According to HSE06, fourfold vacancy beside two Al in HfO2 at Δμ(O) = −4 eV has a thermodynamic trap depth for the first electron of 0.801 eV.
At the VASP (PBEsol, Makov-Payne) level, fourfold-coordinated vacancy adjacent to Ge and Sc in Y2O3 at Δμ(O) = −2 eV shows a thermodynamic trap depth for the first electron of 2.05 eV, an optical detrapping energy of the first captured electron of 3.76 eV and an effective correlation energy U of -0.871 eV.
At the HSE06 level, threefold F beside Ge and Y in ZrO2 at Δμ(O) = −3.7 eV shows a thermodynamic trap depth for the first electron of 1.21 eV, an optical detrapping energy of the first captured electron of 2.99 eV and an E_bind of 0.694 eV.